SnTiZrS6 (space group R3); HSE06+D3(BJ) (remark: doubtful: it includes the strain energy of another functional's geometry); formation energy: -1.25 eV per atom
SrGeN2 (space group I-42d); GGA-PBEsol; formation energy: -0.66 eV per atom
Ca5PdAu4 (space group P4/mmm); r²SCAN; formation energy: -0.79 eV per atom
ordered Hg0.4Zn0.6Se0.6Te0.4 (space group R3m); AM05 (remark: doubtful: it includes the strain energy of another functional's geometry); formation energy: -0.33 eV per atom
PbSnS2 (space group Pmmn); GGA-PBEsol; formation energy: -0.50 eV per atom
Sb2SSeTe (space group C2/m), freestanding sheet, 1L; r2SCAN+D4+SOC (remark: doubtful: it includes the strain energy of another functional's geometry); formation energy: -0.20 eV per atom
NiZr2AsP (space group P63/mmc); HSE (remark: doubtful: it includes the strain energy of another functional's geometry); formation energy: -1.35 eV per atom
SrCa3SiGe (space group Pm); HSE; formation energy: -0.56 eV per atom
NiRhV3Ta3 (space group R3); MS-B86bl; formation energy: -0.23 eV per atom
MoTaHf2Si2 (space group Pmn21); r²SCAN; formation energy: -0.78 eV per atom
Pb3SSe2 (space group C2/c); SevenNet-l3i5 (machine-learned potential); formation energy: -0.56 eV per atom
AgPd2Sc2 (space group P4/mbm); HSE (remark: doubtful: it includes the strain energy of another functional's geometry); formation energy: -0.82 eV per atom
MgLaCd (space group Cmcm); r²SCAN; formation energy: -0.26 eV per atom
Mo5Nb4Ti (space group P4/mmm); r²SCAN; formation energy: -0.10 eV per atom
Li2KSb (space group Pmmn); r2SCAN+rVV10 (remark: doubtful: it includes the strain energy of another functional's geometry); formation energy: -0.68 eV per atom
AlAuAg4Cu3 (space group Cm); GGA-PBEsol; formation energy: -0.02 eV per atom
AuPdSrAs2 (space group P4/nmm); GGA-PBEsol; formation energy: -0.69 eV per atom
Al4NiRh5 (space group P4/mmm); r²SCAN; formation energy: -0.93 eV per atom
ordered BaSe0.8Te0.2 (space group I4/m); r²SCAN; formation energy: -2.32 eV per atom
ZnPd2Mg6 (space group P-3m1); HSE (remark: doubtful: it includes the strain energy of another functional's geometry); formation energy: -0.41 eV per atom
TaTiSb (space group I4/mmm); PET-MAD-S 1.6 (machine-learned potential); formation energy: -0.37 eV per atom
ordered SbGaS0.5Te0.5Se2 (space group Cm); r2SCAN+D3(BJ); formation energy: -0.37 eV per atom
In2Ga3P5 (space group I-4m2); r²SCAN; formation energy: -0.44 eV per atom
ordered AuRhGeSe2.5S1.5 (space group Cm); WC (remark: doubtful: it includes the strain energy of another functional's geometry); formation energy: -0.30 eV per atom
AgPt (space group R-3m); PET-OMAD-S (machine-learned potential); formation energy: 0.00 eV per atom
ordered Sr0.5Ca1.5CuSb (space group P-4m2); DFT-LDA; formation energy: -0.56 eV per atom
PbPdLu (space group P-62m); GGA-PBEsol; formation energy: -0.69 eV per atom
ZrHf4C2N3 (space group C2/m); TM (remark: doubtful: it includes the strain energy of another functional's geometry); formation energy: -1.61 eV per atom
SrAgBi (space group F-43m); HSE (remark: doubtful: it includes the strain energy of another functional's geometry); formation energy: -0.63 eV per atom
Y2S3 (space group Pnma); rev-vdW-DF2 (remark: doubtful: it includes the strain energy of another functional's geometry); formation energy: -2.30 eV per atom; vs experiment: Y2S3 (P21/m): formation enthalpy -1180 kJ/mol (298 K)
Fe2Mn3Ge3 (space group P63/mcm); GGA-PBEsol; formation energy: -0.13 eV per atom
PdTiSi (space group P-62m); r²SCAN; formation energy: -0.84 eV per atom